amorphous HfO₂ film surface with an areal OH density of 6.7/nm², reaction O-H* + Hf(OiPr)4 → O-Hf(OiPr)3* + iPrOH (Hf(OiPr)4 = tetraisopropoxohafnium) at a full inhibitor layer of bis(dimethylamino)dimethylsilane (bound by SiMe2(NMe2)2 + H* → SiC4H12N* + C2H7N; 1.7 per nm²), less one molecule per cell,, 1.19 nm² supercell | optB88-vdW//r2SCAN+rVV10 (remark: not checked against measurements; one patch of a glass that a learned potential made) | E_TS relative to the separated reactants: -1.79 eV | inhibitor-induced shift in transition-state energy (inhibited minus uninhibited surface, each at its best site): 0.80 eV | reaction energy with the products still adsorbed, referenced to the separated reactants: -2.41 eV | overall energy change of reaction from isolated reactants to isolated products: -1.57 eV